bare TiN(100) surface, reaction MoO2Cl2 → MoO2Cl* + Cl* at a full inhibitor layer of trichloro(propyl)silane (bound by Si(nPr)Cl3 → SiC3H7Cl2* + Cl*; 1.7 per nm²), less one molecule per cell,, 1.78 nm² periodic slab model | rev-vdW-DF2//r2SCAN+rVV10 (remark: not checked against measurements; its electronic state is in doubt) | TS energy relative to separated reactants: -2.60 eV | reaction barrier from the adsorbed state: 1.06 eV | ΔETS, inhibited minus uninhibited surface, each at its best site: 0.65 eV | energy of the adsorbed products relative to the separated reactants: -2.75 eV
amorphous SiO2, reaction Si-O + HF → Si-F + H-O of one molecule with one Si-O bond, at one 1.63 Å bond picked as typical, with the attacked Si bonded to 4 O, and the leaving O to 2 Si at an angle of 126° to the bond | rev-vdW-DF2 on r2SCAN+rVV10 geometries (remark: barely checked against measurements; a learned potential made the glass; probably about 0.2 eV too low, to judge by coupled cluster on molecules; the highest of 2 saddles) | reaction barrier measured from the free molecule and the empty glass: 0.99 eV | Ea (from the molecule's lowest state next to the bond): 1.37 eV
amorphous HfO₂ with 6.7 OH/nm², reaction [C4H9S]* + Hf(NMe2)4 → NMe2* + [C4H9S]Hf(NMe2)3 (Hf(NMe2)4 = tetrakis(dimethylamido)hafnium) at a full inhibitor layer of butanethiol (bound by BuSH + OH* → C4H9S* + H2O; 3.3 per nm²), less one molecule per cell,, 1.19 nm² periodic slab model | optB88-vdW//r2SCAN+rVV10 (remark: not checked against measurements; from a constrained structure, not a true saddle; one patch of a glass that a learned potential made; the products lie above the transition state; the top may be a constrained point on the way into the layer) | TS energy relative to separated reactants: -0.53 eV
a-Si₃N₄ surface bearing 4.3 NH₂ groups and 4.3 NH groups per nm², reaction [CHO2]* + MoO2Cl2 → Cl* + [CHO2]MoO2Cl at a full inhibitor layer of HCOOH (bound by HCOOH + NH2* → CHO2* + NH3; 4.3 per nm²), less one molecule per cell,, 1.16 nm² periodic slab model | rev-vdW-DF2//r2SCAN+rVV10 (remark: not checked against measurements; an unconfirmed saddle; its edge-sharing tetrahedra may be unusually reactive; one patch of a glass that a learned potential made; the slab has a lower form) | TS energy relative to separated reactants: 0.70 eV | reaction barrier from the adsorbed state: 1.59 eV
bare W(110) slab, reaction HfCl4 → HfCl3* + Cl* at a full inhibitor layer of benzenethiol (bound by PhSH → C6H5* + S* + ½ H2; 2.0 per nm²), 1.48 nm² periodic slab model | rev-vdW-DF2//r2SCAN+rVV10 (remark: not checked against measurements) | TS energy relative to separated reactants: -0.93 eV | reaction barrier from the adsorbed state: 0.17 eV | ΔETS, inhibited minus uninhibited surface, each at its best site: 1.69 eV | energy of the adsorbed products relative to the separated reactants: -1.02 eV
hydroxylated m-ZrO₂(-111) slab carrying 4.5 bridging OH per nm², reaction [C6H5N]H* + HfCl4 → [C6H5N]HfCl3* + HCl at a full inhibitor layer of aniline (bound by aniline + OH* → C6H6N* + H2O; 2.3 per nm²), less one molecule per cell,, 1.33 nm² periodic slab model | rev-vdW-DF2//r2SCAN+rVV10 (remark: not checked against measurements; a higher saddle may lie on the way; from a constrained structure, not a true saddle) | TS energy relative to separated reactants: -0.97 eV | reaction barrier from the adsorbed state: 1.47 eV
amorphous Ta₂O₅ with 4.7 OH/nm², reaction O-[C4H12NSi]* + MoCl5 → O-MoCl4* + [C4H12NSi]Cl at a full inhibitor layer of bis(dimethylamino)dimethylsilane (bound by SiMe2(NMe2)2 + H* → SiC4H12N* + C2H7N; 3.1 per nm²), less one molecule per cell,, 1.27 nm² periodic slab model | r2SCAN+rVV10 (remark: not checked against measurements; an unconfirmed saddle; one patch of a glass that a learned potential made; other bonds change too; the slab has a lower form) | TS energy relative to separated reactants: 0.70 eV
bare Ru(0001) slab, reaction RuO4 → RuO3* + O* at a full inhibitor layer of methanesulfonic acid (bound by MeSO3H → CH3SO3* + ½ H2; 5.7 per nm²), 1.57 nm² periodic slab model | optB88-vdW//r2SCAN+rVV10 (remark: not checked against measurements; includes a rearrangement of the surface; the inhibitors move aside, over an unknown barrier; the top may be a constrained point on the way into the layer) | TS energy relative to separated reactants: 0.94 eV | ΔETS, inhibited minus uninhibited surface, each at its best site: 5.50 eV
bare Cu(111), reaction [C4H9S]* + Hf(NO3)4 → NO3* + [C4H9S]Hf(NO3)3 at a full inhibitor layer of butanethiol (bound by BuSH → C4H9S* + ½ H2; 6.1 per nm²), less one molecule per cell,, 1.48 nm² cell | optB88-vdW//r2SCAN+rVV10 (remark: not checked against measurements; from a constrained structure, not a true saddle; the products lie above the transition state) | TS energy relative to separated reactants: 1.11 eV
amorphous Al₂O₃ with 7.2 OH/nm², reaction [C2H5O]* + Ru(EtCp)2 → EtCp* + [C2H5O]Ru(EtCp) (Ru(EtCp)2 = bis(ethylcyclopentadienyl)ruthenium) at a full inhibitor layer of ethanol (bound by EtOH + OH* → C2H5O* + H2O; 5.4 per nm²), 1.11 nm² periodic slab model | rev-vdW-DF2//r2SCAN+rVV10 (remark: not checked against measurements; from a constrained structure, not a true saddle; one patch of a glass that a learned potential made; the slab has a lower form) | TS energy relative to separated reactants: 4.22 eV | reaction barrier from the adsorbed state: 4.88 eV
organosilicate glass (SiCOH) with one methyl group to three Si (modelled as Si30C10O55H30), reaction Si-O + HCl → Si-Cl + H-O of one molecule with one Si-O bond, at one 1.65 Å bond picked for a low transition state, with the attacked Si bonded to 3 O and 1 C, and the leaving O to 2 Si at an angle of 122° to the bond | PBE0-D3(BJ) on r2SCAN+rVV10 geometries (remark: barely checked against measurements; the glass is a bond-switching model; probably about 0.2 eV too low, to judge by coupled cluster on molecules) | reaction barrier measured from the free molecule and the empty glass: 0.82 eV | Ea (from the molecule's lowest state next to the bond): 1.23 eV